DFT results

Within r2SCAN+U, LiIn2CrF6 (Fm-3m) is found to have an effective mass of electrons of 1.30 m₀.
LaCrO3 (Imma, orthorhombic) was studied in r2SCAN+U, where its effective mass of holes in the a direction equals 3.3 m₀, its m_h* along b equals 5.1 m₀ and its hole effective mass along the c axis equals 5.4 m₀.
Within GW (G0W0 from r2SCAN), thortveitite-type Sc2Ge2O7 (C2/m) is found to have a calculated smallest valence-to-conduction band separation at the same k-point of 7.15 eV, a VBM quasiparticle weight Z of 0.78, a Z(CBM) of 0.83, a calculated band gap with SOC of 7.15 eV and a calculated E_g^dir (with SOC) of 7.15 eV.
Sc2CoInC (P4/mmm) was studied in r²SCAN, where its number of 5p electrons per indium atom in filled states equals 2.6, its mean energy of the filled indium 5p states measured from the Fermi level equals -2.29 eV, its number of 2p electrons per carbon atom in filled states equals 3.5 and its mean energy of the filled carbon 2p states measured from the Fermi level equals -3.48 eV.
Within r²SCAN, BaPdCuIn (R3m, rhombohedral) is found to have an interband imaginary permittivity ε″ at 0.5 eV of 36, an interband imaginary permittivity ε″ at 0.75 eV of 29, an interband imaginary permittivity ε″ at 1 eV of 16, an interband imaginary permittivity ε″ at 1.25 eV of 10, an interband imaginary permittivity ε″ at 1.5 eV of 6.9 and an interband imaginary permittivity ε″ at 2 eV of 6.8.
C14H18BrNO3S (P-1, triclinic) was studied in r2SCAN+rVV10, where its magnitude of the S quadrupole coupling constant equals 7.09 MHz, its highest-frequency S NQR line equals 3.55 MHz, its V_zz(Br) equals 71.4 ×10²¹ V/m², its η of the EFG at Br equals 0.03, its magnitude of the Br quadrupole coupling constant equals 533 MHz and its highest-frequency Br NQR line equals 267 MHz.
Within r²SCAN, La3AgIn2 (P-3m1, trigonal) is found to have a mean atomic volume of 30.2 Å³/atom.
Na4(O2)F6 (P-1) was studied in r²SCAN, where its calculated bandgap energy equals 0.52 eV.
Within r²SCAN, La3FeSn (Pm-3m) is found to have a N(E_F) including spin-orbit coupling of 0.46 per eV per atom.
SrZn4Ge3 (P4/mmm) was studied in r²SCAN, where its rigidity modulus equals 31.8 GPa, its Young modulus equals 82.5 GPa, its Poisson's coefficient ν equals 0.30, its theoretical density equals 6.12 g/cm^3, its incompressibility K equals 67.4 GPa and its universal anisotropy index (5G_V/G_R + K_V/K_R − 6) equals 0.44.
Within r²SCAN, Sc2MgIn2 (P4/mbm, tetragonal) is found to have a CIE 1976 lightness of 76, a CIELAB a* of 2, a CIELAB b* of 4 and a C*_ab of 4.
FrFeSe2 (C2/c, monoclinic) was studied in r²SCAN, where its ⟨μ_spin(Fe)⟩ including induced moments equals 4.22 Bohr magnetons.